Simulation summary

Crystal & Space group & System & Theory & Remark & Result \\
\hline
rhombohedral Sc4PtCu2Ga(10-10) slab & R-3m, No. 166 & film thickness 4.0 Å & PET-OMAD-S (machine-learned potential) & - & surface energy 1.5 J/m² \\
Co2Pt & Pnma & neutral Pt vacancy, 24-atom cell, Co-rich & MACE-MPA-0 (machine-learned potential) & - & defect formation energy 1.9 eV \\
monoclinic cadmium metastannate & P2_1/m, No. 11 & bismuth incorporated on the tin sublattice (Bi_Sn), site fraction 1/6 & OFR2 & doubtful: the moment doesn't fit the electron count, so bands are partly filled on this k-mesh & net spin moment of the cell 0.862 μB; largest spin moment on one atom 0.129 μB \\
orthorhombic Ca6Pt5Au & Immm, No. 71 & - & r²SCAN & - & volume 21 Å³ per atom \\